- sodium copper iron oxide Na3Cu2FeO6 (space group C2/m, No. 12): DFT (HSE06) energy gap Eg of the HSE06 starting point for one-shot GW 1.77 eV